F bound to the B vacancy in hexagonal titanium boride TiB2 in P6/mmm was studied in DFT (r2SCAN) (remark: not checked against measurements), where its log10 of the vacancy concentration per host atom required to trap 50% of the F at 100 °C equals -47.9, its log10 of the vacancy concentration per host atom required to trap 50% of the F at 400 °C equals -26.7 and its log10 of the vacancy concentration per host atom required to trap 50% of the F at 800 °C equals -16.9.

F bound to the N vacancy in trigonal niobium nitride Nb2N in P-31m (lowest in energy of the symmetry-distinct N sites) was studied in DFT (r2SCAN) (remark: not checked against measurements), where its log10 of the vacancy concentration per host atom required to trap 50% of the F at 100 °C equals -14.1, its log10 of the vacancy concentration per host atom required to trap 50% of the F at 400 °C equals -8.2 and its log10 of the vacancy concentration per host atom required to trap 50% of the F at 800 °C equals -5.4.

Within RPBE on rescaled r2SCAN geometries, F bound to the B vacancy in hexagonal niobium boride NbB2 in P6/mmm (remark: not checked against measurements; the real crystal is probably full of vacancies, unlike this ideal one) is found to have a log10 of the vacancy concentration per host atom required to trap 50% of the F at 100 °C of -30.8, a log10 of the vacancy concentration per host atom required to trap 50% of the F at 400 °C of -17.5 and a log10 of the vacancy concentration per host atom required to trap 50% of the F at 800 °C of -11.3.